DFT results

r2SCAN+rVV10 gives a (110)-oriented surface of tetragonal Hg₂SSe [I4̄2d] (8.5-Å-thick slab) a calculated band gap of 0.89 eV.
r2SCAN predicts that a neutral vacancy on the platinum sublattice (site 1 of 4) in orthorhombic Pt₂GeSi [Pmc2₁] (supercell of 32 atoms) has a density of states within about 0.4 eV of the Fermi energy of 0.252 states/eV per atom.
r2SCAN predicts that sulfur incorporated on the arsenic sublattice (next to 4 Al) in trigonal GaAl₂AsSb₂ [P3m1] (1-in-8 replacement) has a unit-cell parameter a of 4.249 Å, a unit-cell edge length c of 20.84 Å, an avg. dopant–NN distance (4 neighbors) of 2.567 Å and a per-atom volume change ΔV/V0 of 0.120 %.
AM05 gives the (100) surface of Sr3SeTe2 [Immm] (9.1 Å film) a valence band maximum below the vacuum level of 4.01 eV.
HSE06 predicts that the (0001) surface of YLuO3 [R-3] (19.8 Å film) has a calculated band gap of 3.47 eV.
HSE12s gives a (110)-oriented surface of orthorhombic Ti₃IrO [Cmcm] (11.4-Å-thick slab) (remark: doubtful: the cells may differ in a second way, such as a distortion that only some of them made, so their differences needn't come from the stated change) an electron work function of 3.50 eV.
r2SCAN+D3(BJ) predicts that monoclinic La₃Y₂Se₆ [C2/m] has a density of states within about 0.4 eV of the Fermi energy of 0.330 states/eV per atom.
PBEsol gives orthorhombic Ag₅Sn [Cmmm] a density of states within about 0.2 eV of the Fermi energy of 0.290 states/eV per atom.
PBEsol gives a neutral vacancy on the hafnium sublattice in orthorhombic Hf₂FePdCu₂Al₂ [Pmm2] (pure-element reservoirs, 32-atom supercell) an E_f of 1.74 eV.
BLYP predicts that Ta4Pt2CoNiCu4Al4 [I-42m] has a density of states within about 0.4 eV of the Fermi energy of 0.423 states/eV per atom.
PBEsol predicts that the (10-10) surface of Fe3Al [P63/mmc] (8.8 Å film) has a surface energy γ of 2.22 J/m².
r2SCAN+D3(BJ) gives arsenic incorporated on the niobium sublattice in ferroelectric LiNbO₃ [R3c] (1-in-8 replacement) (remark: doubtful: it includes the strain energy of another functional's geometry) a ΔE_sub of 6.15 eV.
PBEsol gives the (010) surface of IrNi5 [Amm2] (5.1 Å film) a surface energy γ of 2.78 J/m².
PBEsol predicts that a neutral In-on-Ba antisite in BaZnIn3 [I4mm] (25-atom cell) has a density of states within about 0.4 eV of the Fermi energy of 0.391 states/eV per atom.
HSE06 gives the (11-20) surface of TaNbInC [P-6m2] (7.9 Å film) an electron work function of 3.72 eV.
r2SCAN+D3(BJ)-ATM gives a (110)-oriented surface of orthorhombic Bi₂SeO₆ [Ccce] (5.3-Å-thick slab) a calculated minimum direct band gap of 3.550 eV.
PBEsol gives orthorhombic Sr₃Mg₂Au₃Sn [Amm2] a shear modulus (VRH average) of 21.98 GPa, an aggregate Young's modulus Y (VRH) of 57.37 GPa, a Poisson's ratio (Hill) of 0.305, a polycrystalline longitudinal elastic wave velocity vl of 3.259 km/s, a transverse sound velocity vt of the polycrystalline aggregate of 1.725 km/s and a Debye temperature ΘD from the average sound velocity of 195.0 K.
r2SCAN+rVV10 gives a (112̄0)-oriented surface of rhombohedral Rh₄Co [R3̄m] (5.3-Å-thick slab) (remark: doubtful: it includes the strain energy of another functional's geometry) a surface energy γ of 2.83 J/m².
PBEsol predicts that aluminum incorporated on the silicon sublattice (next to 2 C) in orthorhombic SnSi₃CGe₃ [Pmm2] (with 8.33% aluminum) has a density of states within about 0.4 eV of the Fermi energy of 0.176 states/eV per atom.
LDA gives carbon incorporated on the nitrogen sublattice (site 2 of 6) in trigonal InAl₅N₆ [P3m1] (with 16.7% carbon) a calculated energy gap between occupied and unoccupied states of 0.000 eV.
r2SCAN+D4 predicts that Sb substituting for Se in CdZnSe2 [I-42d] (1 in 16) (remark: doubtful: it includes the strain energy of another functional's geometry) has a ΔE_sub of 2.51 eV.
r2SCAN+rVV10 predicts that Mo substituting for Nb (site 1 of 5) in TiNb10 [C2/m] (1 in 30) has a ΔE_sub of -0.23 eV.
r2SCAN gives a (110)-oriented surface of tetragonal Ta₈Ag [I4/mmm] (13.6-Å-thick slab) an electron work function of 4.83 eV.
PBEsol gives silicon incorporated on the carbon sublattice (site 2 of 2) in monoclinic Zr₅NbC₆ [C2/m] (1-in-18 replacement) a ΔE_sub of 2.49 eV.
LDA gives CsAgPbF6 [P312] (remark: doubtful: it includes the strain energy of another functional's geometry) a formation energy of -2.09 eV/atom.
PBEsol predicts that orthorhombic ScCu₂AlGa₂ [Cccm] (remark: doubtful: the cell and its end members may not have kept one structure) has an E_mix (ref. ScCu₂Al₃ and ScCu₂Ga₃, both P6/mmm) of -13.64 meV/atom.
HSE06 predicts that copper incorporated on the ruthenium sublattice in TiSi2-type RuAl₂ (1-in-8 replacement) has a calculated energy gap between occupied and unoccupied states of 0.000 eV.
GW (G₀W₀@r2SCAN) predicts that tetragonal SnSe [I4/m] has a calculated minimum direct band gap of 1.900 eV. Measurements on SnSe (orthorhombic, Pnma) find a smallest direct gap of 1.2 eV (300 K).
HSE12s gives a neutral vacancy on the ruthenium sublattice (next to 5 Rh and 7 Ru) in hexagonal Ru₄Rh₃ [P6₃/m] (supercell of 28 atoms) a density of states within about 0.4 eV of the Fermi energy of 0.809 states/eV per atom.
PBEsol+SOC gives a (0001)-oriented surface of hexagonal Pd₃Cu [P6₃/mmc] (6.7-Å-thick slab) an electron work function of 5.33 eV.
PBEsol predicts that a neutral vacancy on the fluorine sublattice in tetragonal LiF [I4/mmm] (biaxially strained by -1.6% in the (001) plane, cell of 32 atoms) has an average outward breathing displacement of the defect's nearest neighbours of 0.029 Å and a greatest distance moved by any host atom of 0.042 Å.
PBEsol gives a (101̄0)-oriented surface of hexagonal La₃Pt₂In₃ [P6̄2m] (20.2-Å-thick slab) a surface energy γ of 1.21 J/m².